crystal; symmetry; system; functional; ΔE_sub [eV]
S2Se2SnV; Cm, No. 8; Sb at the Se position (Sb_Se) (next to 1 Sn and 2 V), substitution level 1/12; rVV10; 0.5
intermetallic PtNiCu2Al6; P3m1, No. 156; Si at the Al position (Si_Al) (site 6 of 6), substitution level 1/24; PET-MAD-S 1.6 (machine-learned potential); 0.8